LDA gives a CuInP2S6-type monolayer of CuBiP2S6 in its polar form (the polar form is taken with its dipole pointing up, doped by two symmetric gates, carriers at 300 K, atoms held fixed) (remark: not checked against measurements; rough if the carriers fill a light pocket) a Fermi-level offset E_F − E_v at a p-type sheet carrier concentration of 10×10¹³ cm⁻² of -26 meV, a Fermi-level offset E_F − E_v at a p-type sheet carrier concentration of 3×10¹³ cm⁻² of 24 meV, a Fermi-level offset E_F − E_v at a p-type sheet carrier concentration of 1×10¹³ cm⁻² of 56 meV, a Fermi energy measured from the conduction band edge at a sheet electron density of 1×10¹³ cm⁻² of 0 meV and a Fermi energy measured from the conduction band edge at a sheet electron density of 3×10¹³ cm⁻² of 49 meV.